Simulation summary

Within HSE, trigonal CoAu2AgIn (#156) (remark: doubtful: it includes the strain energy of another functional's geometry) is found to have a formation energy of 0.0 eV/atom.
The Ni_Li defect in a sheet of LiH2N (12.5% Ni) was studied in LDA, where its electron affinity equals 2.7 eV.
Within HSE, rhombohedral BaPdAg2 (#166) is found to have a density of states within about 0.2 eV of the Fermi level of 0.375 states/eV per atom and a mean Fermi velocity of 7.138 10⁵ m/s.
tetragonal WFe2Ni (100) (#119) (5.4 Å film) was studied in r²SCAN, where its work function equals 4.6 eV.
Within GGA-PBEsol, tetragonal Ti4VGa5 (110) (#123) (3.9 Å film) is found to have a magnetic moment of 0.3 μB/atom.
The neutral Si_Sn defect (site 1 of 2) in triclinic Sn2Si5Ge7 (#1) (28-atom cell) was studied in r²SCAN, where its mean outward shift of the defect site's first shell of neighbours equals -0.170 Å and its largest shift of a host atom equals 0.175 Å.
The (100) surface of Sr2Ca2SbBiO (I4mm) (4.8 Å film) was studied in HISS+SOC (remark: doubtful: it includes the strain energy of another functional's geometry), where its surface energy equals 0.8 J/m2.
A neutral H interstitial in LaY4Se5 (R-3m) (30-atom cell) was studied in GGA-PBEsol, where its density of states within about 0.4 eV of the Fermi level equals 0.464 states/eV per atom.
Within GGA-PBEsol, a thin (100)-oriented layer of TiPt3 (about 8 Å thick, with Ni for the outermost Pt) is found to have a density of states within about 0.2 eV of the Fermi level of 1.093 states/eV per atom.
Within vdW-DF-cx, tetragonal Y5PtTe4 (110) (#139) (11.9 Å film) (remark: doubtful: it includes the strain energy of another functional's geometry) is found to have a surface energy of 0.7 J/m2.
Within r²SCAN, tetragonal Sc4FeCo3 (100) (#139) (6.5 Å film) (remark: doubtful) is found to have a spin polarisation near the Fermi level of -28.14 %.
orthorhombic LaGa2Al4 (100) (#65) (4.2 Å film) was studied in r2SCAN+SOC, where its work function equals 4.0 eV.
rhombohedral Cd3ZnS3Te (#160) was studied in PET-MAD-S 1.6 (machine-learned potential) (remark: without LO-TO splitting), where its highest zone-center phonon equals 275 cm-1.
orthorhombic BaAl2S2Se2 (#66) was studied in GGA-PBEsol, where its formation energy equals -1.4 eV/atom.
Pb substituting for Ga in ScAg2GaS4 (I-4) (1 in 5) was studied in HSE (remark: doubtful: it includes the strain energy of another functional's geometry), where its substitution energy equals 2.1 eV.
monoclinic ZrTiTe3 (#11) was studied in PET-OMat-S (machine-learned potential), where its formation energy equals -0.8 eV/atom.
Within TASK, a freestanding sheet of trigonal GeI2 (#164) (1 layer) is found to have an ionization potential of 6.0 eV.
Within BEEF-vdW, the neutral Vac_Mo defect (next to 6 Te) in hexagonal WMo3S4Te4 (#187) (48-atom cell, from the pure elements) (remark: doubtful: it includes the strain energy of another functional's geometry) is found to have a formation energy of 2.4 eV.
orthorhombic AuSn (100) (#62) (8.7 Å film) was studied in HSE, where its work function equals 4.4 eV.
tetragonal WTiO4 (#119) was studied in GGA-PBEsol, where its formation energy equals -2.5 eV/atom.
rhombohedral TaNiSi (11-20) (#166) (7.7 Å film) was studied in HSE, where its theoretical band gap equals 0.0 eV.
Within HSE, tetragonal ordered Ba0.5Ca0.5 (#129) (remark: doubtful: it includes the strain energy of another functional's geometry) is found to have a formation energy of 0.0 eV/atom.
Within v2-sregTM, tetragonal CrTaC2 (#123) is found to have a magnetic moment of 0.6 μB/atom.
Within r²SCAN, the neutral Vac_Co defect (next to 5 Co, 2 Ni and 6 Ti) in monoclinic Ti5Co6Ni (#12) (24-atom cell) is found to have a density of states within about 0.4 eV of the Fermi level of 0.731 states/eV per atom.
Within r²SCAN, the neutral Vac_Pd defect (6-fold site) in trigonal MgZrPd (#157) (27-atom cell) is found to have a density of states within about 0.4 eV of the Fermi level of 0.793 states/eV per atom.
The neutral Cu_Pd defect (site 3 of 3) in monoclinic Pd5CuGa6 (#12) (36-atom cell) was studied in WC (remark: doubtful: the average over energy may be far from the value at the Fermi level itself, and can even change the other way), where its density of states within about 0.4 eV of the Fermi level equals 0.284 states/eV per atom.
monoclinic PtTe5 (#10) was studied in GGA-PBEsol, where its elastic Debye temperature equals 187.0 K.
Within SOGGA, the Sb_Mo defect in hexagonal CsMo3S3 (#176) (1 in 12) is found to have a substitution energy of 3.5 eV.
tetragonal PdCuZn2 (#123) was studied in BEEF-vdW, where its density of states within about 0.4 eV of the Fermi level equals 0.334 states/eV per atom.
hexagonal CaPtSn (10-10) (#189) (6.4 Å film) was studied in AM05, where its density of states within about 0.2 eV of the Fermi level equals 0.429 states/eV per atom.
orthorhombic ordered Ba0.5Ca1.5Ge (010) (#26) (9.0 Å film) was studied in HISS+SOC (remark: doubtful: it includes the strain energy of another functional's geometry), where its surface energy equals 0.6 J/m2.
Within MVS, trigonal Ca2Au2AsSb (#156) is found to have a density of states within about 0.2 eV of the Fermi level of 0.019 states/eV per atom.